DFT results

Cu2Al3 in P-3m1, (10-10) surface, 10.8 Å film | LDA (remark: doubtful: it includes the strain energy of another functional's geometry) | γ_surf: 1.73 J m⁻²
RuIr (11-20) in #187, 6.8 Å thick | PET-OMat-S (machine-learned potential) | γ_surf: 3.07 J m⁻²
Si2N2O (010) in #36, 8.3 Å thick | PBEsol (remark: doubtful: it includes the strain energy of another functional's geometry) | γ_surf: 2.18 J m⁻²
ordered InP0.5As0.5 (11-20) in #160, 8.5 Å thick | r2SCAN (remark: doubtful: it includes the strain energy of another functional's geometry) | γ_surf: 0.62 J m⁻²
rock salt NbC (110), 6.3 Å thick | SevenNet-l3i5 (machine-learned potential) | γ_surf: 2.53 J m⁻²; vs experiment: NbC (Fm-3m): mean surface energy 2.35 J/m²
B2 MgSc (110) in #221, 12.6 Å thick | r2SCAN+rVV10 | γ_surf: 1.28 J m⁻²
YRu2Si2 in I4/mmm, (100) surface, 6.2 Å film | PBEsol | γ_surf: 2.45 J m⁻²
Ag2CuSn (010) in #11, 6.8 Å thick | PBEsol | γ_surf: 0.88 J m⁻²
TaVN2 (11-20) in #187, 8.5 Å thick | r2SCAN (remark: doubtful: it includes the strain energy of another functional's geometry) | γ_surf: 3.07 J m⁻²
ordered PbS0.5Se0.5 (11-20) in #166, 4.2 Å thick | PET-OMat-S (machine-learned potential) | γ_surf: 0.18 J m⁻²
InGa2As3 (11-20) in #156, 4.2 Å thick | PBE | γ_surf: 0.39 J m⁻²
β-Sn3N4 (0001), 6.9 Å thick | PBE+D3 (remark: doubtful: it includes the strain energy of another functional's geometry) | γ_surf: 1.64 J m⁻²
Zr3C2 (0001) in #167, 8.0 Å thick | PET-OMAD-S (machine-learned potential) | γ_surf: 0.67 J m⁻²
FeB-type LaSi (010) in #62, 7.9 Å thick | r2SCAN (remark: doubtful: it includes the strain energy of another functional's geometry) | γ_surf: 0.83 J m⁻²
Zr4AlPb (11-20) in #187, 5.0 Å thick | PBEsol | γ_surf: 1.50 J m⁻²
Zr2Rh2BiSb (11-20) in #160, 4.5 Å thick | revPBE (remark: doubtful: it includes the strain energy of another functional's geometry) | γ_surf: 1.21 J m⁻²
AgAu (101) in #123, 9.4 Å thick | EAM (force field) | γ_surf: 0.95 J m⁻²
Mg2CdZnS4 (11-20) in #156, 6.0 Å thick | SevenNet-0+D3(BJ) (machine-learned potential) | γ_surf: 0.72 J m⁻²
AuSe (010) in #12, 3.7 Å thick | PBEsol | γ_surf: 0.65 J m⁻²
B2 AuZn (110) in #221, 11.2 Å thick | PBEsol (remark: doubtful: it includes the strain energy of another functional's geometry) | γ_surf: 1.07 J m⁻²
In2AlAs2Sb in Imm2, (010) surface, 8.6 Å film | r2SCAN | γ_surf: 0.59 J m⁻²
O3-NaCoO2 (11-20), 5.9 Å thick | revPBE (remark: doubtful: it includes the strain energy of another functional's geometry) | γ_surf: 1.39 J m⁻²
CsKPtCl3Br3 (11-20) in #160, 11.2 Å thick | PET-OMAD-S (machine-learned potential) | γ_surf: 0.08 J m⁻²
HfZr2CN2 (110) in #107, 9.2 Å thick | PBE | γ_surf: 1.40 J m⁻²
bcc Ta (001), 14.8 Å thick | EAM (force field) | γ_surf: 2.28 J m⁻²; vs experiment: Ta (Im-3m): mean surface energy 2.5 J/m² (solid-vapor, at the melting point)
CdZn2Se3 in P3m1, (11-20) surface, 4.0 Å film | PET-OMAD-S (machine-learned potential) | γ_surf: 0.29 J m⁻²
MoGe in P213, (001) surface, 7.4 Å film | PBEsol | γ_surf: 1.99 J m⁻²
In3PAsSb (010) in #8, 8.9 Å thick | r2SCAN | γ_surf: 0.52 J m⁻²
AgCuS (100) in #63, 3.9 Å thick | vdW-DF-C09 (remark: doubtful: it includes the strain energy of another functional's geometry) | γ_surf: 0.69 J m⁻²
hexagonal Na3Bi (0001) in #194, 9.6 Å thick | LDA | γ_surf: 0.35 J m⁻²
antifluorite Li2Te (111) in #225, 11.2 Å thick | LDA (remark: doubtful: it includes the strain energy of another functional's geometry) | γ_surf: 0.35 J m⁻²
Ni2Cu5 (100) in #12, 7.9 Å thick | MACE-MPA-0 (machine-learned potential) | γ_surf: 1.82 J m⁻²